r²SCAN+U shifted to the HSE06 gap predicts that Mo3Ba6O14 (P3, #143) has a computed onset above band gap of 0.03 eV, an onset of direct absorption at 10 per μm of 4.25 eV, a direct absorption at 589 nm of 0.00 per μm and an efficiency of an ideal solar cell 0.5 μm thick by direct absorption of 12.2 %. r²SCAN+U shifted to the HSE06 gap predicts that Co2Sr3O6 (C2/m, #12) has a computed onset above band gap of 0.30 eV, an onset of direct absorption at 10 per μm of 2.91 eV, a direct absorption at 589 nm of 0.00 per μm and an efficiency of an ideal solar cell 0.5 μm thick by direct absorption of 6.2 %. r²SCAN shifted to the HSE06 gap predicts that UMnNa2Se4 (P2/m, #10) has a computed onset above band gap of 0.39 eV, an onset of direct absorption at 10 per μm of 2.80 eV, a direct absorption at 589 nm of 0.00 per μm and an efficiency of an ideal solar cell 0.5 μm thick by direct absorption of 12.6 %. r²SCAN shifted to the HSE06 gap gives AlCa6N5 (P6_3/mcm, #193) a computed onset above band gap of 0.62 eV, an onset of direct absorption at 10 per μm of 2.97 eV, a direct absorption at 589 nm of 0.90 per μm and an efficiency of an ideal solar cell 0.5 μm thick by direct absorption of 13.2 %. r²SCAN shifted to the HSE06 gap predicts that NbSnF6 (C2/m, #12) has a computed onset above band gap of 0.16 eV, an onset of direct absorption at 10 per μm of 6.50 eV, a direct absorption at 589 nm of 0.00 per μm and an efficiency of an ideal solar cell 0.5 μm thick by direct absorption of 5.7 %. r²SCAN shifted to the HSE06 gap predicts that OsLuSr2O6 (P2_1/c, #14) has a computed onset above band gap of 0.66 eV, an onset of direct absorption at 10 per μm of 2.97 eV, a direct absorption at 589 nm of 0.00 per μm and an efficiency of an ideal solar cell 0.5 μm thick by direct absorption of 6.4 %. r²SCAN+rVV10 shifted to the HSE06 gap predicts that In2GeTe (I-42d, #122) has a computed onset above band gap of 0.11 eV, an onset of direct absorption at 10 per μm of 1.82 eV, a direct absorption at 589 nm of 34 per μm and an efficiency of an ideal solar cell 0.5 μm thick by direct absorption of 13.4 %. r²SCAN shifted to the HSE06 gap predicts that CaMnZnH6 (P63/mmc) has a computed onset above band gap of 0.28 eV, an onset of direct absorption at 10 per μm of 2.20 eV, a direct absorption at 589 nm of 6.3 per μm and an efficiency of an ideal solar cell 0.5 μm thick by direct absorption of 21.2 %. r²SCAN shifted to the HSE06 gap predicts that Na2CaCdAs2 (Pmc21) has a computed onset above band gap of 0.14 eV, an onset of direct absorption at 10 per μm of 2.22 eV, a direct absorption at 589 nm of 8.3 per μm and an efficiency of an ideal solar cell 0.5 μm thick by direct absorption of 24.2 %. r²SCAN shifted to the HSE06 gap gives PtAgF5 (C2/c, #15) a computed onset above band gap of 0.05 eV, an onset of direct absorption at 10 per μm of 3.58 eV, a direct absorption at 589 nm of 5.8 per μm and an efficiency of an ideal solar cell 0.5 μm thick by direct absorption of 26.3 %. r²SCAN shifted to the HSE06 gap predicts that Bi3Ni3TaMg2 (Cc, #9) has a computed onset above band gap of 0.18 eV, an onset of direct absorption at 10 per μm of 0.74 eV, a direct absorption at 589 nm of 50 per μm and an efficiency of an ideal solar cell 0.5 μm thick by direct absorption of 9.6 %. r²SCAN shifted to the HSE06 gap predicts that Np2H2TeS (P-3m1, #164) has a computed onset above band gap of 0.21 eV, an onset of direct absorption at 10 per μm of 1.77 eV, a direct absorption at 589 nm of 7.8 per μm and an efficiency of an ideal solar cell 0.5 μm thick by direct absorption of 27.2 %. r²SCAN+rVV10 shifted to the HSE06 gap gives MgLa2Te4 (I-42d, #122) a computed onset above band gap of 0.21 eV, an onset of direct absorption at 10 per μm of 2.32 eV, a direct absorption at 589 nm of 5.1 per μm and an efficiency of an ideal solar cell 0.5 μm thick by direct absorption of 23.6 %. r²SCAN+rVV10 shifted to the HSE06 gap predicts that SnTlNaBr6 (P-31c, #163) has a computed onset above band gap of 0.10 eV, an onset of direct absorption at 10 per μm of 2.55 eV, a direct absorption at 589 nm of 0.00 per μm and an efficiency of an ideal solar cell 0.5 μm thick by direct absorption of 13.5 %. r²SCAN+rVV10 shifted to the HSE06 gap gives C12H16Cl3Cu3N4 (P-1) a computed onset above band gap of 0.01 eV, an onset of direct absorption at 10 per μm of 2.88 eV, a direct absorption at 589 nm of 0.00 per μm and an efficiency of an ideal solar cell 0.5 μm thick by direct absorption of 11.9 %. r²SCAN shifted to the HSE06 gap gives Co2Si-type Sr2Ge a computed onset above band gap of 0.03 eV, an onset of direct absorption at 10 per μm of 1.61 eV, a direct absorption at 589 nm of 53 per μm and an efficiency of an ideal solar cell 0.5 μm thick by direct absorption of 25.1 %. r²SCAN+rVV10 shifted to the HSE06 gap gives PuPbK2Te4 (P2/m, #10) a computed onset above band gap of 0.20 eV, an onset of direct absorption at 10 per μm of 2.37 eV, a direct absorption at 589 nm of 7.5 per μm and an efficiency of an ideal solar cell 0.5 μm thick by direct absorption of 0.2 %. r²SCAN shifted to the HSE06 gap predicts that BiSbTeO6 (P-31c, #163) has a computed onset above band gap of 0.09 eV, an onset of direct absorption at 10 per μm of 3.07 eV, a direct absorption at 589 nm of 0.00 per μm and an efficiency of an ideal solar cell 0.5 μm thick by direct absorption of 13.3 %. r²SCAN+rVV10 shifted to the HSE06 gap predicts that PuK3Sb2Se6 (C2/m, #12) has a computed onset above band gap of 0.60 eV, an onset of direct absorption at 10 per μm of 2.95 eV, a direct absorption at 589 nm of 0.023 per μm and an efficiency of an ideal solar cell 0.5 μm thick by direct absorption of 10.5 %. r²SCAN+rVV10 shifted to the HSE06 gap predicts that Cs2CaCdBi2 (P-4m2) has a computed onset above band gap of 0.14 eV, an onset of direct absorption at 10 per μm of 1.97 eV, a direct absorption at 589 nm of 25 per μm and an efficiency of an ideal solar cell 0.5 μm thick by direct absorption of 22.1 %. r²SCAN shifted to the HSE06 gap gives Cu2SiO3 (Imm2) a computed onset above band gap of 0.24 eV, an onset of direct absorption at 10 per μm of 4.42 eV, a direct absorption at 589 nm of 0.00 per μm and an efficiency of an ideal solar cell 0.5 μm thick by direct absorption of 8.2 %. r²SCAN shifted to the HSE06 gap gives BaO2F (Cm, #8) a computed onset above band gap of 0.12 eV, an onset of direct absorption at 10 per μm of 2.59 eV, a direct absorption at 589 nm of 0.00 per μm and an efficiency of an ideal solar cell 0.5 μm thick by direct absorption of 15.3 %. r²SCAN+rVV10 shifted to the HSE06 gap predicts that BiZnCa2Sb (Cmc2_1, #36) has a computed onset above band gap of 0.20 eV, an onset of direct absorption at 10 per μm of 1.97 eV, a direct absorption at 589 nm of 14 per μm and an efficiency of an ideal solar cell 0.5 μm thick by direct absorption of 10.4 %. r²SCAN+rVV10 shifted to the HSE06 gap predicts that SrKPSe4 (P2_1/m, #11) has a computed onset above band gap of 0.36 eV, an onset of direct absorption at 10 per μm of 3.45 eV, a direct absorption at 589 nm of 0.00 per μm and an efficiency of an ideal solar cell 0.5 μm thick by direct absorption of 6.6 %. r²SCAN+rVV10 shifted to the HSE06 gap gives ZnCa2SbP (P2_1/m, #11) a computed onset above band gap of 1.05 eV, an onset of direct absorption at 10 per μm of 2.22 eV, a direct absorption at 589 nm of 4.2 per μm and an efficiency of an ideal solar cell 0.5 μm thick by direct absorption of 10.7 %. r²SCAN+rVV10 shifted to the HSE06 gap predicts that EuRbPSe4 (P2_1/m, #11) has a computed onset above band gap of 0.07 eV, an onset of direct absorption at 10 per μm of 1.71 eV, a direct absorption at 589 nm of 15 per μm and an efficiency of an ideal solar cell 0.5 μm thick by direct absorption of 26.5 %. r²SCAN shifted to the HSE06 gap gives Al4EuBaO8 (Imm2, #44) a computed onset above band gap of 0.25 eV, an onset of direct absorption at 10 per μm of 8.14 eV, a direct absorption at 589 nm of 0.00 per μm and an efficiency of an ideal solar cell 0.5 μm thick by direct absorption of 9.1 %. r²SCAN shifted to the HSE06 gap predicts that Ag5PmBa2S6 (C2/m, #12) (remark: 4f levels left out) has a computed onset above band gap of 0.32 eV, an onset of direct absorption at 10 per μm of 3.25 eV, a direct absorption at 589 nm of 0.00 per μm and an efficiency of an ideal solar cell 0.5 μm thick by direct absorption of 11.1 %. r²SCAN+rVV10 shifted to the HSE06 gap predicts that SnPuCsI6 (P312, #149) has a computed onset above band gap of 0.10 eV, an onset of direct absorption at 10 per μm of 4.37 eV, a direct absorption at 589 nm of 0.00 per μm and an efficiency of an ideal solar cell 0.5 μm thick by direct absorption of 8.2 %. r²SCAN+rVV10 shifted to the HSE06 gap gives Os2NBr8 (C2/m, #12) a computed onset above band gap of 0.06 eV, an onset of direct absorption at 10 per μm of 0.87 eV and an efficiency of an ideal solar cell 0.5 μm thick by direct absorption of 24.4 %. r²SCAN shifted to the HSE06 gap predicts that YCuS2 (P212121) has a computed onset above band gap of 0.42 eV, an onset of direct absorption at 10 per μm of 2.88 eV, a direct absorption at 589 nm of 0.0054 per μm and an efficiency of an ideal solar cell 0.5 μm thick by direct absorption of 10.9 %. r²SCAN+rVV10 shifted to the HSE06 gap gives UBr3Cl (C2/m) a computed onset above band gap of 0.14 eV, an onset of direct absorption at 10 per μm of 4.18 eV, a direct absorption at 589 nm of 0.00 per μm and an efficiency of an ideal solar cell 0.5 μm thick by direct absorption of 6.2 %.